{"compound": "orthorhombic ZnSnN2", "space_group": "Pna21, no. 33", "method": "HSEsol", "magnetic moment per atom [μB per atom]": 0.00}